Relaxed structures from a DFT study of these cases:
- an O vacancy with added F near the interface of amorphous HfO2 on amorphous SiO2 (model 2)
- an O vacancy near the interface of amorphous HfO2 on amorphous SiO2 (model 2)

They can include metastable forms and reference structures, such as a clean host or a free molecule. Learned potentials proposed many of the starting structures, and made any amorphous part.

A periodic cell (FHf40O149Si35, charge +1), relaxed in HSE06:
225
Lattice="11 0 0 0 11 0 0 0 24.807" pbc="T T T"
O 3.135 1.666 0.005
Hf 7.726 1.771 0.282
O 4.955 9.395 0.44
O 2.428 9.89 0.438
O 7.241 8.058 0.476
Hf 1.419 0.731 0.667
O 0.755 7.657 0.698
O 8.73 3.329 1.028
Hf 6.663 4.51 1.091
O 5.344 6.164 1.174
Hf 8.641 9.283 1.236
O 4.562 3.835 1.434
Hf 10.543 4.196 1.456
Hf 4.534 1.858 1.603
O 0.298 2.209 1.643
Hf 3.386 5.539 1.616
O 8.231 0.213 1.692
Hf 5.408 8.045 1.824
O 6.541 2.25 1.983
O 3.382 7.753 1.95
O 1.564 4.49 2.147
Hf 1.564 8.693 2.134
O 0.669 10.656 2.229
O 9.877 8.523 2.483
O 2.757 1.249 2.577
O 7.393 5.219 2.708
O 5.12 0.325 2.898
O 6.806 9.233 2.854
O 10.264 5.484 2.981
Hf 7.078 0.374 3.336
Hf 0.667 1.38 3.527
O 1.143 7.263 3.588
O 3.256 5.676 3.654
O 5.417 7.196 3.923
Hf 1.257 5.176 3.995
Hf 10.099 7.309 4.001
O 2.296 9.639 4.156
Hf 3.62 0.192 4.284
O 0.011 3.183 4.382
Hf 7.18 5.523 4.582
O 7.551 1.784 4.692
O 10.196 0.759 4.777
O 8.235 7.293 4.807
O 7.879 10.149 4.913
O 1.994 1.307 5.037
O 5.497 4.43 5.035
Hf 6.459 8.614 5.004
O 4.464 1.889 5.07
O 10.703 8.883 5.261
O 4.952 9.993 5.264
Hf 4.241 6.012 5.392
O 8.097 4.06 5.467
O 10.958 5.974 5.474
O 2.438 4.525 5.609
Hf 9.439 2.581 5.656
Hf 1.645 8.948 5.93
Hf 6.179 2.667 5.966
Hf 9.46 10.361 6.121
Hf 2.916 2.731 6.189
O 6.252 6.68 6.153
O 3.018 7.468 6.209
O 2.793 10.364 6.889
O 6.337 8.942 7.049
O 6.038 0.908 7.067
O 8.907 1.085 7.097
O 4.524 3.134 7.269
O 10.025 3.79 7.263
Hf 0.044 5.58 7.357
O 8.913 8.914 7.532
O 0.301 10.101 7.467
Hf 4.857 10.251 7.528
O 4.369 5.688 7.65
O 1.82 2.163 7.756
O 7.131 3.268 7.792
Hf 7.451 7.367 7.761
O 0.964 7.519 7.753
O 9.362 6.428 8.061
O 1.8 5.001 8.19
Hf 2.957 6.848 8.323
Hf 1.696 0.14 8.653
Hf 7.269 1.252 8.737
Hf 10.47 8.571 8.749
Hf 5.333 4.163 8.799
O 7.005 5.543 8.819
O 3.933 8.602 8.79
Hf 8.723 4.284 8.917
O 3.593 0.531 9.064
O 6.031 10.616 9.162
Hf 1.485 3.358 9.365
O 7.139 8.086 9.533
O 10.744 4.594 9.579
O 0.528 1.531 9.742
O 5.814 2.361 9.72
O 8.817 2.427 9.665
O 3.417 3.548 9.994
O 1.686 9.53 10.023
O 10.251 10.023 10.172
O 8.042 0.127 10.365
O 2.899 6.693 10.386
O 10.688 7.428 10.427
O 5.199 5.312 10.51
Hf 9.838 0.973 10.826
Hf 4.411 1.303 10.796
O 8.626 5.411 10.79
Hf 3.481 8.668 10.835
Hf 6.549 9.617 10.825
Hf 6.806 6.497 10.95
F 1.459 4.423 11.332
O 5.314 7.957 11.281
O 4.563 10.314 11.251
Hf 10.492 5.476 11.413
Hf 3.551 4.979 11.612
Hf 0.247 8.998 11.733
O 2.701 1.675 11.787
O 7.911 8.086 11.835
O 9.967 3.424 11.957
O 5.973 1.23 12.1
O 0.388 0.387 12.202
O 2.145 8.982 12.632
O 8.652 1.356 12.693
O 0.312 7.043 12.731
O 4.778 3.956 12.799
O 6.538 5.905 12.823
Si 1.643 1.176 12.903
O 7.245 10.146 12.893
O 9.804 9.388 13.033
Si 7.121 0.78 13.061
Si 8.942 2.956 13.095
O 7.461 3.528 13.077
O 2.711 5.954 13.178
Si 8.305 8.872 13.171
Si 6.171 4.479 13.438
O 0.322 4.904 13.72
O 1.158 2.426 13.81
Si 1.278 6.252 13.808
O 2.408 0.199 13.945
Si 2.338 9.617 14.154
O 9.688 3.052 14.526
O 7.955 8.139 14.537
O 6.888 1.099 14.602
Si 0.249 3.501 14.565
O 3.693 8.987 14.717
O 6.108 4.485 15.049
O 1.101 9.317 15.168
O 1.313 6.81 15.327
O 8.354 5.776 15.69
O 5.919 9.915 15.727
Si 6.077 0.502 15.857
Si 8.501 7.393 15.864
O 4.594 1.143 15.981
O 0.748 3.874 16.038
O 10.019 7.846 16.03
Si 4.627 8.986 16.024
Si 0.602 8.069 16.096
Si 7.167 4.783 16.224
O 5.139 7.497 16.315
O 7.717 3.405 16.846
O 2.643 2.478 17.048
O 7.606 7.811 17.149
O 6.915 0.913 17.169
Si 4.085 1.866 17.35
O 3.817 9.522 17.305
Si 1.366 3.366 17.436
O 6.396 5.515 17.437
Si 6.178 7.096 17.493
O 0.934 8.269 17.666
Si 6.841 2.417 17.778
O 5.276 2.881 17.776
O 0.161 2.595 18.211
O 1.902 4.522 18.448
O 3.937 0.814 18.563
Si 3.605 10.257 18.73
O 5.578 7.501 18.897
Si 0.834 9.068 19.094
O 10.548 10.046 19.226
O 2.089 10.058 19.177
O 7.426 2.358 19.25
O 9.596 4.327 19.54
Si 10.585 3.031 19.666
O 4.555 9.669 19.883
Si 2.054 4.408 20.072
O 8.172 10.917 20.136
Si 5.218 8.261 20.256
Si 8.156 1.503 20.389
O 9.737 1.884 20.393
O 0.821 8.097 20.385
Si 9.484 10.012 20.445
O 3.501 3.853 20.517
O 7.849 6.226 20.503
O 9.049 8.478 20.503
O 0.883 3.392 20.57
Si 9.062 5.192 20.804
O 1.847 5.825 20.761
O 4.271 7.315 21.144
O 6.553 8.523 21.099
O 10.292 6.079 21.292
Si 7.905 7.671 21.25
Si 0.716 6.806 21.35
O 5.943 4.109 21.599
O 7.377 1.902 21.743
Si 4.364 3.947 21.877
O 10.078 10.412 21.892
O 8.545 4.213 21.984
Si 7.195 3.405 22.338
O 4.203 2.477 22.604
O 3.923 5.278 22.712
Si 4.309 6.877 22.702
O 8.227 7.527 22.833
O 0.949 7.079 22.917
O 3.889 10.743 23.198
O 5.784 6.951 23.328
Si 10.007 10.838 23.441
O 3.49 8.075 23.471
Si 4.239 1.26 23.647
O 8.84 0.905 23.767
O 0.408 0.517 23.855
O 6.9 3.265 23.929
Si 7.238 7.014 24
Si 3.693 9.479 24.263
Si 0.986 6.472 24.429
O 9.677 9.603 24.451
O 7.675 5.635 24.636
O 5.536 1.214 24.659
O 10.901 5.279 24.696
O 2.439 5.845 24.756

A periodic cell (FHf40O149Si35, net moment 1 μB), relaxed in HSE06:
225
Lattice="11 0 0 0 11 0 0 0 24.807" pbc="T T T"
Hf 7.741 1.752 0.295
O 4.974 9.366 0.442
O 2.442 9.885 0.448
O 7.263 8.02 0.487
Hf 1.42 0.724 0.678
O 0.773 7.652 0.686
O 8.753 3.304 0.997
Hf 6.633 4.483 1.055
O 5.348 6.162 1.174
Hf 8.627 9.266 1.296
O 4.54 3.832 1.397
Hf 10.554 4.182 1.448
Hf 4.526 1.853 1.593
O 0.303 2.2 1.645
Hf 3.388 5.545 1.617
O 8.251 0.226 1.71
Hf 5.428 8.034 1.857
O 6.526 2.268 1.955
O 3.391 7.752 1.959
O 1.575 4.484 2.137
Hf 1.557 8.686 2.144
O 0.68 10.656 2.235
O 9.961 8.543 2.471
O 2.759 1.254 2.565
O 7.388 5.136 2.666
O 6.88 9.232 2.8
O 5.119 0.307 2.874
O 10.279 5.468 2.962
Hf 7.069 0.343 3.345
Hf 0.668 1.371 3.542
O 1.165 7.247 3.579
O 3.265 5.66 3.652
O 5.431 7.178 3.93
Hf 1.268 5.164 3.991
Hf 10.109 7.293 3.982
O 2.282 9.638 4.168
Hf 3.637 0.177 4.285
O 0.011 3.177 4.378
Hf 7.16 5.506 4.529
O 8.227 7.233 4.598
O 7.548 1.776 4.677
O 10.199 0.752 4.79
O 7.867 10.163 4.919
O 2.003 1.302 5.036
O 5.468 4.408 5.015
O 4.467 1.888 5.061
Hf 6.51 8.582 5.103
O 10.668 8.852 5.299
O 4.965 10.048 5.282
O 8.071 4.046 5.448
Hf 4.262 6.026 5.386
O 10.964 5.973 5.462
O 2.428 4.516 5.608
Hf 9.428 2.58 5.65
Hf 6.183 2.678 5.95
Hf 1.627 8.945 5.944
O 6.281 6.634 6.129
Hf 9.431 10.349 6.141
Hf 2.922 2.73 6.184
O 3.008 7.468 6.207
O 2.756 10.361 6.909
O 6.054 0.925 7.068
O 8.905 1.11 7.094
O 6.135 8.896 7.15
O 4.526 3.141 7.268
O 9.997 3.832 7.252
Hf 0.042 5.609 7.352
O 0.284 10.101 7.483
Hf 4.814 10.308 7.527
O 4.375 5.709 7.645
O 8.857 9.046 7.649
O 1.801 2.177 7.746
Hf 7.441 7.434 7.709
O 7.13 3.284 7.788
O 0.969 7.54 7.758
O 9.4 6.53 8.053
O 1.796 5.021 8.185
Hf 2.957 6.866 8.32
Hf 1.666 0.143 8.667
Hf 7.261 1.275 8.738
Hf 5.347 4.191 8.782
O 7.019 5.561 8.819
O 3.872 8.624 8.825
Hf 10.443 8.572 8.754
Hf 8.716 4.298 8.911
O 3.559 0.564 9.062
O 5.981 10.685 9.195
Hf 1.483 3.375 9.348
O 7.115 8.12 9.544
O 10.739 4.615 9.567
O 0.515 1.551 9.745
O 5.812 2.395 9.724
O 8.81 2.45 9.672
O 3.403 3.565 9.992
O 1.676 9.569 10.07
O 10.245 10.034 10.191
O 8.037 0.143 10.362
O 2.885 6.694 10.394
O 10.691 7.44 10.443
O 5.194 5.332 10.497
Hf 9.833 0.982 10.825
Hf 4.415 1.303 10.777
O 8.628 5.425 10.785
Hf 3.473 8.671 10.848
Hf 6.538 9.63 10.812
Hf 6.809 6.523 10.914
F 1.446 4.432 11.332
O 5.308 7.969 11.302
O 4.54 10.323 11.267
Hf 10.489 5.495 11.401
Hf 3.547 4.991 11.596
Hf 0.243 9.011 11.737
O 2.716 1.68 11.796
O 7.926 8.091 11.835
O 9.967 3.444 11.966
O 5.975 1.238 12.094
O 0.385 0.412 12.211
O 8.653 1.366 12.694
O 0.301 7.048 12.745
O 2.13 8.982 12.658
O 4.781 3.977 12.79
O 6.557 5.918 12.803
Si 1.65 1.188 12.903
O 7.245 10.152 12.893
Si 7.122 0.785 13.051
Si 8.944 2.966 13.098
O 7.462 3.533 13.095
O 9.806 9.405 13.051
O 2.709 5.959 13.18
Si 8.308 8.88 13.166
Si 6.176 4.503 13.42
O 0.326 4.911 13.745
O 1.175 2.437 13.819
Si 1.277 6.258 13.809
O 2.401 0.208 13.957
Si 2.328 9.628 14.165
O 9.696 3.047 14.53
O 7.959 8.152 14.541
O 6.882 1.1 14.595
Si 0.254 3.504 14.57
O 3.684 8.997 14.73
O 6.102 4.515 15.037
O 1.1 9.335 15.196
O 1.315 6.822 15.331
O 8.358 5.784 15.691
O 5.921 9.91 15.729
Si 6.082 0.498 15.849
Si 8.501 7.402 15.863
O 4.598 1.136 15.99
O 10.018 7.854 16.049
Si 4.627 8.986 16.026
O 0.746 3.861 16.052
Si 0.603 8.075 16.103
Si 7.165 4.791 16.21
O 5.136 7.495 16.314
O 7.714 3.407 16.823
O 2.656 2.475 17.058
O 7.601 7.814 17.15
O 6.927 0.908 17.157
O 3.827 9.519 17.315
Si 4.096 1.858 17.358
Si 1.372 3.354 17.442
O 6.399 5.513 17.434
Si 6.176 7.093 17.492
O 0.942 8.262 17.675
Si 6.857 2.413 17.764
O 5.29 2.87 17.784
O 0.177 2.571 18.222
O 1.903 4.512 18.456
O 3.945 0.809 18.574
Si 3.614 10.251 18.74
O 5.569 7.489 18.895
Si 0.843 9.06 19.102
O 7.466 2.349 19.226
O 10.559 10.04 19.238
O 2.099 10.05 19.187
O 9.613 4.31 19.54
Si 10.599 3.013 19.675
O 4.566 9.662 19.89
Si 2.063 4.396 20.078
O 8.184 10.903 20.126
Si 5.221 8.248 20.26
Si 8.169 1.488 20.379
O 9.751 1.867 20.402
O 0.829 8.084 20.388
O 3.512 3.844 20.516
O 7.858 6.206 20.499
O 9.053 8.459 20.49
Si 9.49 9.994 20.454
O 0.896 3.377 20.579
Si 9.07 5.173 20.805
O 1.853 5.814 20.764
O 4.272 7.308 21.148
O 6.563 8.506 21.088
Si 7.913 7.652 21.249
O 10.3 6.063 21.289
Si 0.721 6.794 21.353
O 5.953 4.095 21.591
O 7.37 1.886 21.717
Si 4.376 3.932 21.879
O 10.071 10.382 21.905
O 8.555 4.186 21.975
Si 7.201 3.382 22.333
O 4.212 2.457 22.592
O 3.939 5.266 22.709
Si 4.315 6.87 22.71
O 8.236 7.513 22.828
O 0.954 7.073 22.914
O 3.895 10.721 23.198
O 5.794 6.955 23.317
O 3.492 8.064 23.474
Si 9.987 10.817 23.458
Si 4.24 1.241 23.644
O 8.833 0.909 23.74
O 0.396 0.481 23.872
O 6.897 3.231 23.915
Si 7.247 7.001 24.002
Si 3.705 9.463 24.278
Si 0.997 6.463 24.428
O 9.62 9.602 24.469
O 7.664 5.599 24.594
O 5.531 1.194 24.654
O 10.912 5.27 24.685
O 2.452 5.837 24.743
O 3.13 1.658 24.794

A periodic cell (FHf40O150Si35, charge -1), relaxed in r2SCAN:
226
Lattice="11 0 0 0 11 0 0 0 24.807" pbc="T T T"
O 10.902 5.224 0.113
Hf 7.815 1.788 0.3
O 5.034 9.382 0.399
O 2.489 9.87 0.399
O 7.301 8.016 0.49
Hf 1.483 0.723 0.559
O 0.777 7.649 0.743
O 8.756 3.363 1.026
Hf 6.715 4.513 1.087
O 5.367 6.162 1.15
Hf 8.625 9.305 1.328
O 0.439 2.197 1.439
O 4.591 3.821 1.431
Hf 4.58 1.841 1.573
Hf 3.432 5.517 1.636
O 8.341 0.295 1.739
Hf 10.56 4.087 1.722
Hf 5.456 8.043 1.83
O 3.428 7.812 1.914
O 6.59 2.301 1.968
Hf 1.609 8.741 2.116
O 0.626 10.652 2.093
O 1.66 4.467 2.336
O 2.821 1.144 2.461
O 9.918 8.55 2.507
O 7.485 5.349 2.617
O 6.868 9.328 2.785
O 5.191 0.437 2.986
O 10.417 5.582 3.106
Hf 7.146 0.496 3.368
Hf 0.542 1.3 3.401
O 10.34 2.911 3.649
O 3.379 5.863 3.629
O 1.24 7.421 3.674
O 5.496 7.294 3.886
Hf 1.429 5.411 4.081
Hf 10.123 7.366 4.07
O 2.207 9.774 4.132
Hf 3.567 0.282 4.273
Hf 7.245 5.606 4.516
O 7.514 1.938 4.751
O 8.243 7.42 4.767
O 10.26 0.738 4.883
O 1.897 1.491 4.855
O 7.86 10.258 4.928
O 5.609 4.472 5.001
Hf 6.463 8.708 5.009
O 4.302 1.977 5.112
O 4.894 10.023 5.238
O 8.435 4.338 5.263
O 10.682 8.934 5.302
Hf 4.337 6.07 5.443
O 0.074 6.138 5.549
Hf 9.445 2.676 5.564
O 2.707 4.735 5.609
F 0.585 3.55 5.764
Hf 1.631 8.97 5.905
Hf 6.007 2.663 6.009
O 6.311 6.702 6.135
Hf 2.697 2.844 6.2
O 3.073 7.551 6.195
Hf 9.447 10.421 6.2
O 2.735 10.446 6.828
O 5.947 0.902 7.048
O 6.291 8.952 7.038
O 8.826 1.106 7.134
O 4.388 3.193 7.271
O 9.779 3.827 7.333
Hf 0 5.467 7.368
O 0.273 10.102 7.511
Hf 4.783 10.249 7.512
O 8.855 8.966 7.564
O 7.048 3.287 7.722
O 4.402 5.757 7.659
O 1.796 2.138 7.822
Hf 7.451 7.377 7.761
O 0.98 7.516 7.77
O 9.397 6.537 8.066
O 1.796 4.953 8.178
Hf 2.925 6.862 8.316
Hf 1.663 0.185 8.653
Hf 7.253 1.223 8.699
Hf 10.447 8.507 8.729
Hf 5.272 4.164 8.804
O 6.988 5.552 8.823
O 3.876 8.642 8.776
Hf 8.652 4.258 8.99
O 3.589 0.512 9.055
O 6.019 10.588 9.118
Hf 1.458 3.392 9.513
O 10.677 4.596 9.521
O 7.081 8.075 9.528
O 5.83 2.356 9.699
O 8.741 2.401 9.704
O 0.473 1.535 9.779
O 3.472 3.474 9.985
O 1.668 9.59 10.083
O 10.2 9.985 10.183
O 7.992 0.11 10.374
O 2.882 6.738 10.372
O 10.723 7.409 10.44
O 5.15 5.323 10.504
Hf 9.803 0.941 10.835
Hf 4.381 1.36 10.767
O 8.62 5.407 10.829
Hf 3.456 8.702 10.832
Hf 6.51 9.61 10.8
Hf 6.789 6.471 10.941
O 4.551 10.347 11.237
O 1.455 4.495 11.268
O 5.281 7.964 11.293
Hf 10.592 5.436 11.412
Hf 3.437 5.009 11.608
Hf 0.228 8.986 11.719
O 2.651 1.661 11.775
O 7.89 8.085 11.819
O 9.963 3.392 11.958
O 5.911 1.275 12.13
O 0.341 0.385 12.235
O 8.61 1.351 12.698
O 2.125 8.979 12.653
O 4.71 3.943 12.787
O 6.484 5.91 12.832
O 0.302 7.051 12.774
Si 1.607 1.176 12.905
O 7.198 10.145 12.896
Si 7.075 0.782 13.05
O 9.781 9.393 13.041
Si 8.908 2.958 13.078
O 7.425 3.534 13.062
Si 8.279 8.876 13.148
O 2.732 5.999 13.243
Si 6.107 4.468 13.404
O 0.32 4.906 13.773
Si 1.275 6.255 13.835
O 1.135 2.411 13.85
O 2.381 0.203 13.961
Si 2.315 9.62 14.16
O 9.646 3.06 14.525
O 7.933 8.144 14.529
O 6.87 1.091 14.61
Si 0.214 3.493 14.579
O 3.684 8.999 14.72
O 6.072 4.456 15.032
O 1.105 9.314 15.219
O 1.304 6.792 15.376
O 8.337 5.764 15.663
Si 8.487 7.385 15.841
O 5.921 9.891 15.752
Si 6.076 0.482 15.861
O 4.585 1.115 16.004
O 10.003 7.846 16.047
Si 4.616 8.969 16.02
O 0.694 3.837 16.079
Si 0.593 8.055 16.124
Si 7.149 4.761 16.183
O 5.119 7.472 16.303
O 7.712 3.387 16.82
O 2.654 2.487 17.065
O 7.592 7.79 17.139
O 6.916 0.891 17.179
O 3.806 9.493 17.315
Si 4.085 1.848 17.368
O 6.388 5.484 17.416
Si 1.354 3.344 17.457
Si 6.167 7.066 17.475
O 0.918 8.226 17.71
Si 6.853 2.404 17.772
O 5.282 2.856 17.803
O 0.19 2.525 18.255
O 1.874 4.506 18.483
O 3.92 0.792 18.581
Si 3.603 10.227 18.741
O 5.562 7.461 18.884
Si 0.834 9.027 19.139
O 7.469 2.357 19.237
O 2.094 10.017 19.21
O 10.558 10.025 19.247
O 9.62 4.282 19.537
Si 10.602 2.981 19.701
O 4.564 9.637 19.887
Si 2.055 4.389 20.107
O 8.156 10.889 20.09
Si 5.217 8.218 20.25
Si 8.158 1.47 20.385
O 9.746 1.837 20.427
O 9.021 8.421 20.412
Si 9.45 9.962 20.427
O 3.519 3.847 20.525
O 7.838 6.165 20.503
O 0.825 8.079 20.456
O 0.895 3.359 20.613
Si 9.067 5.146 20.799
O 1.849 5.8 20.817
O 4.277 7.262 21.139
O 6.558 8.486 21.08
Si 7.908 7.626 21.229
O 10.284 6.056 21.276
Si 0.709 6.772 21.417
O 5.988 4.109 21.575
O 7.357 1.859 21.727
Si 4.413 3.922 21.874
O 9.986 10.321 21.899
O 8.582 4.146 21.973
Si 7.214 3.368 22.339
O 4.303 2.424 22.549
O 3.969 5.238 22.739
Si 4.337 6.847 22.712
O 8.263 7.527 22.807
O 0.893 6.983 22.996
O 3.967 10.702 23.157
O 5.821 6.979 23.302
Si 10.009 10.803 23.442
O 3.5 8.038 23.463
Si 4.333 1.217 23.617
O 0.478 0.387 23.749
O 8.934 0.975 23.743
O 6.912 3.229 23.918
Si 7.278 7.013 23.992
Si 3.754 9.448 24.247
O 7.674 5.589 24.544
Si 0.952 6.397 24.537
O 9.606 9.622 24.48
O 5.613 1.163 24.652
O 3.209 1.665 24.736
O 2.437 5.798 24.799

A periodic cell (FHf40O150Si35, charge -1), relaxed in r2SCAN:
226
Lattice="11 0 0 0 11 0 0 0 24.807" pbc="T T T"
O 3.106 1.629 0.043
Hf 7.74 1.757 0.444
O 5.028 9.349 0.429
O 2.474 9.883 0.409
Hf 1.367 0.665 0.515
O 7.329 8.012 0.456
O 0.758 7.686 0.655
O 8.776 3.324 1.077
Hf 6.613 4.506 1.066
O 5.335 6.176 1.05
O 4.482 3.868 1.241
Hf 10.583 4.226 1.447
Hf 8.661 9.247 1.353
O 0.338 2.182 1.538
Hf 3.36 5.556 1.501
Hf 4.507 1.907 1.655
O 8.134 0.177 1.805
Hf 5.441 7.981 1.824
O 6.451 2.486 1.92
O 3.4 7.727 1.863
O 1.604 4.537 2.048
Hf 1.598 8.684 2.11
O 0.688 10.649 2.114
O 10.04 8.537 2.508
O 7.27 5.314 2.687
O 5.103 0.289 2.797
O 2.767 1.314 2.801
O 6.986 9.004 2.817
O 10.307 5.47 2.962
Hf 0.756 1.367 3.378
O 1.315 7.191 3.515
Hf 6.982 0.114 3.557
O 3.452 5.525 3.559
O 5.324 7.292 3.933
Hf 1.465 5.084 4.003
Hf 10.318 7.278 4.012
O 2.357 9.619 4.035
O 0.56 3.174 4.27
Hf 3.752 0.052 4.366
Hf 7.576 5.186 4.564
O 8.428 7.106 4.647
O 10.319 0.86 4.736
O 7.061 1.651 4.677
O 8.745 3.677 4.752
Hf 6.741 8.326 4.897
O 8.133 9.986 4.905
O 5.465 10.066 4.943
O 5.78 4.318 5.046
O 4.142 1.874 5.177
F 1.816 1.053 5.263
Hf 4.426 5.904 5.341
O 10.886 8.875 5.266
O 0.145 5.897 5.447
O 2.718 4.577 5.633
Hf 9.964 2.66 5.871
Hf 1.844 8.91 5.923
Hf 5.914 2.504 6.018
O 6.591 6.476 6.061
O 3.227 7.431 6.123
Hf 9.648 10.405 6.114
Hf 2.624 2.726 6.399
O 3.266 10.312 6.391
O 0.609 3.333 6.916
O 6.474 8.748 6.907
O 6.033 0.771 7.101
O 9.108 1.151 7.067
O 9.347 4.277 7.16
O 4.331 3.124 7.326
Hf 0.116 5.402 7.35
Hf 5.059 10.008 7.36
O 0.622 10.107 7.437
O 4.525 5.687 7.63
O 1.111 7.463 7.622
O 9.051 9.074 7.556
O 6.948 3.171 7.811
Hf 7.662 7.297 7.768
O 9.608 6.679 8.045
O 2.19 1.787 8.157
O 1.934 5.044 8.292
Hf 3.053 6.818 8.283
O 3.922 8.693 8.597
Hf 10.65 8.461 8.672
Hf 7.162 1.191 8.798
Hf 5.268 4.098 8.817
O 7.049 5.553 8.798
Hf 8.634 4.241 9.002
Hf 1.352 0.143 9.08
O 5.945 10.476 9.142
O 10.663 4.568 9.439
Hf 1.527 3.414 9.455
O 7.291 8.068 9.502
O 8.669 2.379 9.716
O 5.697 2.176 9.773
O 3.155 0.045 9.922
O 0.347 1.752 9.856
O 1.508 9.119 9.928
O 3.5 3.512 10.027
O 10.45 10.262 10.039
O 3.009 6.832 10.334
O 8.006 0.085 10.417
O 5.228 5.281 10.483
O 10.576 7.434 10.453
Hf 3.526 8.952 10.631
O 8.627 5.406 10.824
Hf 6.6 9.573 10.842
Hf 9.764 1.037 10.923
Hf 6.804 6.488 10.899
O 5.29 7.981 11.031
Hf 4.352 1.322 11.078
O 1.457 4.562 11.192
Hf 10.599 5.438 11.358
Hf 3.455 5.097 11.55
O 4.797 10.341 11.542
Hf 0.275 8.931 11.69
O 7.849 8.102 11.876
O 2.673 1.889 12.022
O 9.957 3.4 11.962
O 0.403 0.466 12.228
O 5.888 1.428 12.389
O 2.161 9.073 12.557
O 0.34 7.053 12.745
O 8.592 1.427 12.765
O 4.695 4.026 12.771
O 6.437 6.01 12.813
O 9.79 9.441 12.938
O 7.241 10.199 12.944
Si 1.591 1.253 13.028
O 7.418 3.658 13.02
Si 8.878 3.052 13.096
Si 7.09 0.817 13.18
O 2.758 6.028 13.224
Si 8.302 8.919 13.169
Si 6.081 4.559 13.386
O 0.362 4.904 13.764
Si 1.309 6.254 13.82
O 2.4 0.227 14.003
O 1.014 2.362 14.057
Si 2.326 9.636 14.103
O 9.57 3.209 14.557
O 7.991 8.194 14.555
Si 0.155 3.561 14.66
O 3.666 8.993 14.707
O 6.995 1.076 14.756
O 6.062 4.505 15.015
O 1.065 9.294 15.093
O 1.324 6.796 15.358
O 8.323 5.777 15.671
O 5.893 9.913 15.779
Si 6.08 0.496 15.937
Si 8.495 7.391 15.86
O 4.601 1.171 15.996
Si 4.586 8.985 16.018
O 10.019 7.817 16.061
Si 0.603 8.071 16.07
O 0.616 3.943 16.155
Si 7.127 4.776 16.184
O 5.105 7.494 16.302
O 7.657 3.39 16.83
O 2.63 2.542 17.005
O 7.587 7.808 17.142
O 6.849 0.9 17.298
Si 4.054 1.897 17.348
O 3.766 9.52 17.302
O 6.372 5.508 17.416
Si 1.339 3.378 17.476
Si 6.155 7.091 17.471
O 0.948 8.327 17.634
Si 6.803 2.442 17.824
O 5.235 2.905 17.829
O 0.206 2.518 18.273
O 3.866 0.832 18.55
O 1.883 4.505 18.521
Si 3.584 10.263 18.729
O 5.551 7.494 18.876
Si 0.821 9.074 19.083
O 2.083 10.053 19.227
O 10.539 10.057 19.237
O 7.435 2.418 19.283
O 9.61 4.266 19.538
Si 10.597 2.972 19.711
O 4.573 9.685 19.859
O 8.124 10.901 20.028
Si 2.051 4.376 20.145
Si 5.215 8.261 20.24
O 0.797 8.049 20.328
Si 8.138 1.474 20.38
O 9.732 1.822 20.417
O 9.011 8.421 20.379
Si 9.409 9.972 20.398
O 7.827 6.155 20.497
O 0.878 3.354 20.638
O 3.507 3.822 20.568
Si 9.05 5.128 20.802
O 1.849 5.794 20.842
O 4.266 7.316 21.128
O 6.565 8.502 21.065
Si 7.906 7.622 21.213
O 10.278 6.039 21.26
Si 0.687 6.795 21.341
O 5.98 4.037 21.613
O 7.374 1.819 21.751
Si 4.402 3.917 21.917
O 9.876 10.337 21.897
O 8.57 4.128 21.979
Si 7.222 3.321 22.378
O 4.211 2.463 22.664
O 3.997 5.274 22.719
Si 4.354 6.879 22.695
O 8.285 7.507 22.783
O 0.866 7.162 22.887
O 3.933 10.734 23.204
O 5.848 6.997 23.261
Si 9.901 10.808 23.443
O 3.52 8.067 23.456
O 0.375 0.439 23.706
Si 4.258 1.242 23.711
O 8.818 0.936 23.826
O 6.921 3.185 23.954
Si 7.298 6.995 23.974
Si 3.757 9.457 24.269
Si 0.942 6.504 24.385
O 7.673 5.571 24.549
O 9.626 9.613 24.501
O 2.397 5.855 24.624
O 5.517 1.183 24.744
O 10.845 5.324 24.663
